* indium gallium aluminum nitride (InGaAlN3) (Imm2), (001) plane strained biaxially by +1.2%: GGA-PBEsol maximum first-shell N–neighbour separation r_max 2.140 Å, ε⊥ (normal to the (001) plane) -1.469 %